First-principles data

We ran r2SCAN+rVV10 on isolated Mo atom on defective free-standing ML InSe (one V_Se, upper face) (remark: not checked against measurements; a trap on the path costs more to leave; from below, a trap on the path costs more to leave; the highest hop lies on one face, not in the crossing; leaving the opening costs more) and found that its energy barrier for penetration through the sheet from above, measured from the landing site is 1.17 eV and its penetration barrier from below, relative to the landing site is 0.14 eV.
When wurtzite GaN with 33.3% Gd on the cation sublattice ((0001) film, -3% biaxial strain, one Ga32Gd16N48 SQS, single-domain) is calculated with LDA (remark: not checked against measurements), the piezoelectric coefficient e33 is 0.73 C/m2, the piezoelectric coefficient e31 is -0.84 C/m2, the piezoelectric coefficient e15 is -0.73 C/m2 and the effective piezoelectric stress coefficient e31,f of a clamped film is -1.18 C/m2.
We ran HSE06 ΔSCF on r2SCAN+rVV10 geometries on a surface Al atom (bonded to 4 O, and to Cl of the adsorbate; 1.0 Å below the adsorbate-free surface's top heavy atom) beside reacted SiCl4 (split into Cl2Si (on O) and 2 × Cl (on Al)) on bare a-Al2O3 (surface concentration Γ = 0.90 nm⁻²) (remark: its lab check passed, but had no case like this; one small patch, and a learned potential made the glass; other products may be lower) and found that its ΔEB(Al 2p3/2) relative to the substrate line is 0.75 eV.
When the gas-phase dissociative ionization e⁻ + HMe-amd → Me-amd + H⁺ + 2 e⁻ (parent molecule: N,N'-dimethylacetamidine) is calculated with PBE0-D3(BJ)//ωB97X-D3(BJ), the minimum energy thermochemically required for the reaction at 0 K is 17.52 eV.
We ran ωB97X-D3(BJ) on gaseous IrHF⁺ (triplet, cation of: fluorohydridoiridium) and found that its vibrational wavenumber in the harmonic approximation (mode 1 out of 3, lowest first) is 622 cm⁻¹, its vibrational wavenumber in the harmonic approximation (mode 2 out of 3, lowest first) is 761 cm⁻¹ and its vibrational wavenumber in the harmonic approximation (mode 3 out of 3, lowest first) is 2432 cm⁻¹.
When a complex of a C substitutional on O and an Al substitutional on Hf (C_{O}–Al_{Hf}) in Hf1 O4 Zr1 in Pc (ordered alloy, lowest-energy configuration for each charge state) is calculated with DD-r2SCAN (remark: not checked against measurements), the Ω_rel at q = 0 is 4.5 Å3.
When gaseous Ga(SH)3 (name: tris(sulfanyl)gallium) is calculated with ωB97M-V//ωB97X-D3(BJ) (remark: not checked against measurements), the first vertical ionization energy is 9.95 eV, the adiabatic IP is 9.43 eV, the electron affinity E(optimized neutral) − E(optimized anion) is 1.04 eV and the first VDE of the corresponding monoanion is 2.18 eV.
We ran LAK on r2SCAN geometries on a Zn atom (bonded to 5 O at 1.98 to 2.30 Å) in In-Ga-Zn oxide (amorphous, 5:1:3 metal atomic ratio) (quenched structure 2, no defects) (remark: such values missed their lab check; a learned potential made the glass) and found that its C_Q (e²qQ/h) of ⁶⁷Zn is 8.2 MHz.
When Pca2₁ Hf0.5Zr0.5O2 with 6.25% La on cation sites, compensated by vacancies on 1.56% of O sites ((111) layer under equibiaxial strain of -3%, one Hf15Zr15La2O63 special quasi-random cell, domain-wall-free switching through Pbcm with oxygen displaced across the cation layers) is calculated with r²SCAN (remark: the same calculation in r2SCAN+rVV10 missed its lab check; real films switch at far lower fields), the intrinsic coercive field from the maximum slope of the switching path, forward is 14.6 MV/cm and the backward-switching intrinsic Ec, from the steepest gradient of the energy–polarization path is 14.7 MV/cm.
We ran r2SCAN+rVV10 on (cyclopentadienyl)tris(dimethylamido)hafnium adsorbed on a full inhibitor layer of butyl(dimethylamino)dimethylsilane (bound by SiMe2(nBu)(NMe2) + H* → SiC6H15* + C2H7N; 2.5 per nm²), less one molecule per cell, on amorphous HfO2 film surface with an areal OH density of 6.7/nm² (1.19 nm² surface unit cell) (remark: not checked against measurements; one patch of a glass that a learned potential made) and found that its adsorption energy for molecular (undissociated) adsorption, negative if favourable is -0.96 eV.
When a pair of neutral Zn and Tl atoms in vacuum (lowest electronic state found, interaction energy divided by the bare nuclear Coulomb repulsion) is calculated with scalar-relativistic r2SCAN (remark: not checked against measurements), the screening function at an interatomic distance of 0.8 Å is 0.0118, the screening function at an interatomic distance of 0.9 Å is 0.00828 and the screening function at an interatomic distance of 1 Å is 0.00585.
When slip by 1/3[-12-10] on (10-10) in GaP in P63mc (between atomic planes 1.11 Å apart, between its closer planes) is calculated with HSE06 on r2SCAN geometries (remark: not checked against measurements), the γ_usf, relaxed parallel as well as perpendicular to the slip plane is 1820 mJ/m².
We ran HSE06 on B on Mg's site next to F on O's site in MgO in Fm-3m (in its lowest form at each charge) (remark: the supercell may bias an open shell's anisotropy; not checked against measurements) and found that its formation enthalpy change ΔHf of the defect (q = +1, EF = E_VBM) at -1.5% hydrostatic volumetric strain is 45 meV, its formation enthalpy change ΔHf of the defect (q = +1, EF = E_VBM) at +1.5% hydrostatic volumetric strain is -52 meV, its strain-induced change in formation energy of the defect in charge state +1 with the Fermi level at the valence band maximum, most favourable orientation, (001) biaxial strain of -2% is 72 meV, its strain-induced change in formation energy of the defect in charge state +1 with the Fermi level at the valence band maximum, most favourable orientation, (001) biaxial strain of +2% is -151 meV, its formation enthalpy change of the defect in charge state +1 with uniaxial loading along [110] to -1% strain, preferred orientation, Fermi energy at the valence-band edge is 13 meV and its formation enthalpy change of the defect in charge state +1 with uniaxial loading along [110] to +1% strain, preferred orientation, Fermi energy at the valence-band edge is -26 meV.
When a pair of neutral Fe and Xe atoms in vacuum (lowest electronic state identified) is calculated with scalar-relativistic r2SCAN, the energy spacing of the two most stable electronic configurations identified at an interatomic distance of 2.2 Å is 0.06 eV, the energy spacing of the two most stable electronic configurations identified at an interatomic distance of 2.4 Å is 0.07 eV, the energy spacing of the two most stable electronic configurations identified at an interatomic distance of 2.6 Å is 0.09 eV, the energy spacing of the two most stable electronic configurations identified at an interatomic distance of 2.8 Å is 0.11 eV, the energy spacing of the two most stable electronic configurations identified at an interatomic distance of 3 Å is 0.12 eV and the energy spacing of the two most stable electronic configurations identified at an interatomic distance of 3.25 Å is 0.12 eV.
When the gas-phase dissociation thd⁺ (rearranged) → (CH3)3CCCHC(O)C(CH3)3⁺ + O (parent molecule: the neutral radical of the 2,2,6,6-tetramethyl-3,5-heptanedionato ligand) is calculated with ωB97M-V//ωB97X-D3(BJ) (remark: not checked against measurements), the E_diss at 0 K is 6.22 eV.
We ran r²SCAN on a Zn atom (with a share of the trapped electrons; neighbours O at 1.96, 1.98 and 2.01 Å; nearest metal Zn at 2.39 Å; 6.14 Å from the defect) at interstitial H (charge -1; as a hydroxyl; nearest metals Zn at 2.3 Å, Zn at 2.4 Å, Zn at 2.8 Å, Zn at 2.8 Å and In at 2.8 Å) in In-Ga-Zn oxide (amorphous, 5:1:6 metal atomic ratio) (remark: a learned potential made the glass; it may ionize in a larger cell; metals trap two of the electrons, and in HSE06 such forms are almost never as stable as charge +1; includes a lasting rearrangement of the glass) and found that its ns(defect) − ns(no defect) within the same atom's sphere is 0.06.